formula  system  functional  remark  result
gaseous MnBr(CO)2  name: bromodicarbonylmanganese  CCSD(T)//ωB97X-D3(BJ)  not checked against measurements  vertical IE 7.21 eV; adiabatic IE 6.77 eV; vertical electron affinity (VEA) 1.16 eV
gaseous TaO(NH2)2  name: diamidooxotantalum  r2SCAN-D4//ωB97X-D3(BJ)  not checked against measurements  vertical IE 7.62 eV; adiabatic IE 7.07 eV; vertical electron affinity (VEA) 0.54 eV; EA_ad 0.59 eV; anion VDE 0.63 eV
gaseous IMe  name: 1,3-dimethylimidazol-2-ylidene  PBE0-D3(BJ)//ωB97X-D3(BJ)  -  vertical IE 8.01 eV; adiabatic IE 7.60 eV
gaseous MoO2ClI  name: chloroiododioxomolybdenum  B2GP-PLYP-D3(BJ)//ωB97X-D3(BJ)  not checked against measurements  vertical IE 10.25 eV; EA_ad 2.48 eV